Computed values

r2SCAN meta-GGA predicts that SrHfO3 (space group R-3) has an average volume per atom of 14.8 Å³ per atom.